{"formula": "homogeneous gas-phase protolytic reaction between SiH2(OCH3)2 and H2 producing SiH3OCH3 and CH3OH", "xc": "transition-state theory with Eckart tunneling on r²SCAN-D4//ωB97X-D3(BJ)", "remark": "the same calculation in ωB97M-V missed its lab check on rates", "log10 of the high-pressure-limit rate constant (cm³ molecule⁻¹ s⁻¹) at 100 °C": -40.9, "log10 of the high-pressure-limit rate constant (cm³ molecule⁻¹ s⁻¹) at 200 °C": -34.8, "log10 of the high-pressure-limit rate constant (cm³ molecule⁻¹ s⁻¹) at 300 °C": -30.8, "log10 of the high-pressure-limit rate constant (cm³ molecule⁻¹ s⁻¹) at 400 °C": -28.0}
{"formula": "zinc-blende gallium(III) arsenide", "sg": "F-43m, no. 216", "case": "pair made of a Ga vacancy defect and Te incorporated on the As sublattice, charge 0, spin 1, about C3v symmetry, nucleus: As with 4 Ga at 2.45 to 2.48 Å, 4.12 Å from the atom with the most spin, mean of 6 alike", "xc": "HSE06", "remark": "the ground state is unsure; probably depends on the cell's size; the isotropic part lacks core polarization; in a test radical the isotropic part was over 25% off the all-electron value", "⁷⁵As principal hyperfine coupling constant of smallest magnitude [MHz]": -2.26, "intermediate-magnitude principal value of the ⁷⁵As hyperfine tensor [MHz]": -2.67, "arsenic-75 hyperfine tensor eigenvalue with the largest absolute value [MHz]": 24.1}
{"formula": "dissociation of adsorbed RuH2(PF3)4 into adsorbed RuH(PF3)4 and H on O-precovered Ru(0001) (7.5 O atoms per nm²)", "case": "lateral cell area: 1.59 nm²", "xc": "RPBE//rev-vdW-DF2", "TS energy vs. gas-phase reactant [eV]": 2.22}
{"formula": "a-In-Ga-O (cation ratio In:Ga = 2:1)", "case": "In atom (bonded to 5 O; to 6 O without the defect; 2.71 Å from the defect) at an O vacancy holding two H (charge +2; as one H on metal and a hydroxyl; the missing O was bonded to 2 In and 2 Ga; nearest metals Ga at 1.8 Å, Ga at 1.9 Å, In at 2.7 Å, In at 3.2 Å and Ga at 3.5 Å)", "xc": "LAK on r²SCAN geometries", "remark": "such values missed their lab check, which had only other elements; a learned potential made the glass; includes a lasting rearrangement of the glass; the sign means little, as η is near 1", "C_Q(¹¹⁵In) [MHz]": -197}
{"formula": "Nb_6 cluster supported on a WS2 monolayer", "case": "before reaction with the surface", "xc": "rev-vdW-DF2", "remark": "the same calculation in r2SCAN+rVV10 missed its lab check", "energy of the heaped or upright form relative to the flat-lying form [eV]": -2.57}
{"formula": "a C vacancy with added 4 H near the interface of SiO2 on the polar faces of 4H-SiC", "case": "3.8 Å into the 4H-SiC from interface 1, the Si face, (0001), of 4H-SiC against SiO2", "xc": "HISS", "remark": "one site in one model; not checked against measurements", "passivation energy gain relative to 4 free H atoms (positive = bound), for charge +2 both with and without the added atoms [eV]": 8.13, "passivation energy gain relative to 4 free H atoms (positive = bound), for charge +1 both with and without the added atoms [eV]": 7.99, "passivation energy gain relative to 4 free H atoms (positive = bound), for charge 0 both with and without the added atoms [eV]": 10.05, "binding energy (positive if bound) relative to 4 free H atoms (Fermi level at the VBM of 4H-SiC) [eV]": 8.13, "binding energy (positive if bound) relative to 4 free H atoms (Fermi level at mid-gap of 4H-SiC) [eV]": 9.93, "binding energy (positive if bound) relative to 4 free H atoms (Fermi level at the CBM of 4H-SiC) [eV]": 8.76}
{"formula": "alpha-quartz GeO2", "sg": "P3121", "case": "vacancy of Ge next to interstitial H, charge -1, C1 symmetry, local vibrational mode: the 2nd highest of 5, a bend or wag of H across its bond to O", "xc": "PBEsol at r²SCAN's lattice", "harmonic wavenumber for a supercell of 72 lattice sites with single-k-point sampling [cm⁻¹]": 1265}
{"formula": "SiH2I2* dissociation to SiHI2* + H* on the (10-12) face of Si-terminated TaSi2 carrying 3.9 N(CH3)2 per nm²", "case": "lateral cell area: 1.53 nm²", "xc": "RPBE//rev-vdW-DF2", "remark": "an adsorbed state may be short-lived; it may split as it lands; the layer rearranges into a higher form than its reference, and a lower one may exist; the barrier may be far too high, as the top wasn't joined to the reactant; no saddle, as the path falls straight to the products; the reactant is unbound in this method, so this means little", "top of the proposed energy profile, referenced to the adsorbed reactant [eV]": 1.70}
{"formula": "V_O + SH complex near the a-HfO2/a-In2O3 interface", "case": "z = 0.6 Å into amorphous In2O3, with z = 0 at interface 1", "xc": "HISS", "remark": "one site in one model; a lower state of another sort isn't counted; a lower structure may be missing; the passivant doesn't stay bonded at the defect; includes a wider rearrangement of the stack; its depth differs with its charge; not checked against measurements", "passivation reaction energy (negative if exothermic) exchanging atoms with orthorhombic S8 and H2 molecules (Fermi level at mid-gap of amorphous In2O3) [eV]": -2.64, "E_reaction (passivation by H2S, −1/2 H2) at E_F = E_midgap of a-In2O3, negative for exothermic [eV]": -2.14}
{"formula": "O vacancy with added S near the amorphous SiO2/amorphous InGaZnO4 interface", "case": "z = 3.3 Å into amorphous InGaZnO4, with z = 0 at interface 1", "xc": "r2SCAN", "remark": "one site in one model; includes a wider rearrangement of the stack; a lower structure may be missing; the passivant doesn't stay bonded at the defect; an unsure charge correction; not checked against measurements", "passivation energy referenced to crystalline orthorhombic S8, negative when exothermic, with E_F at mid-gap of amorphous InGaZnO4 [eV]": -2.81, "passivation energy, H2S in and H2 out, exothermic < 0, Fermi level at amorphous InGaZnO4 mid-gap [eV]": -2.53}
{"formula": "Si3H8* dissociation to SiH3SiHSiH3* + H* on the (10-12) face of Si-terminated NbSi2 carrying 7.8 CH3O per nm²", "case": "lateral cell area: 1.53 nm²", "xc": "optB88-vdW//rev-vdW-DF2", "remark": "the same calculation in rev-vdW-DF2 missed its lab check on clean surfaces' barriers; the surface itself rearranges; the layer rearranges into a higher form than its reference, and a lower one may exist; the barrier may be too low, as DFT didn't follow the whole path", "reverse reaction barrier with respect to separately adsorbed products [eV]": 0.84}
{"formula": "ZrO2 + 3.12 at.% Sc + 3.12 at.% V (cation basis), orthorhombic Pbca, antipolar", "case": "zero external stress, random alloy modelled by one Zr30ScVO64 SQS", "xc": "HSE06 on r²SCAN+rVV10 geometries", "remark": "not checked against measurements", "theoretical energy gap (counting any defect levels) [eV]": 3.14}
{"formula": "aqueous-phase deprotonation [La(C2H7O7P2)(H2O)7]²⁺ → [La(C2H6O7P2)(H2O)6]⁺ + H⁺ + H2O", "case": "ligand, in any protonation state: 1-hydroxyethane-1,1-diphosphonate", "xc": "r²SCAN-D4/SMD//B3LYP-D4 with no outer waters and a literature proton hydration energy", "remark": "the same calculation in ωB97M-V/SMD missed its lab check; the method's mean absolute error on like measurements is 4.0 log units", "acid dissociation constant (pKa) at 25 °C": -0.3}
{"formula": "the aqueous cleavage of the Ti-N bond of TiF3-NH2 (a cluster model of the oxidised surface of a nitride of Ti) by water", "case": "3 further explicit waters, in pure water, hydrolysis", "xc": "LC-ωPBE-D3(BJ)/SMD//B3LYP-D4", "remark": "this method missed its lab check; includes the metal's uptake of water; the metal may hold too few waters", "complexation free energy at 25 °C (reactant complex minus separated reactants) [kJ mol⁻¹]": -102.7, "free energy change from the separate reactants to the Ti-N bond-breaking transition state at 25 °C [kJ mol⁻¹]": -52.9, "product-complex free energy at 25 °C, referenced to the free reactants [kJ mol⁻¹]": -107.2}
{"formula": "tungsten disilicide", "sg": "I4/mmm, no. 139", "case": "unsupported (110) film with a thickness of 1.14 nm, made, slab of 5 atomic layers, ordered H adlayer (5.6 atoms/nm²) on the top surface, 300 K, transport along [1-10]", "xc": "PBEsol on rescaled r²SCAN geometries", "remark": "not checked against measurements", "G_ball/W [G₀/nm]": 6.48, "ballistic Landauer conductance per cross-sectional area G/A [×10¹⁵ S/m²]": 0.442, "conductance per unit cross section relative to bulk in the ballistic limit": 3.22, "(σ/τ)/(σ/τ)_bulk at equal constant τ": 1.79, "G_bal/G_bal,clean along the same crystal direction": 0.934}
{"formula": "S_O near the amorphous HfO2/WS2 monolayer heterointerface", "case": "layer: amorphous HfO2, distance from interface 1: 0.7 Å, bonded atoms: 2 Hf", "xc": "HSE06+D3(BJ)", "remark": "one site in one model; not converged with the cell's size; this method missed its lab check; includes rebonding", "mass-weighted displacement ΔQ between charge states +2 and 0 [amu^½ Å]": 20.4}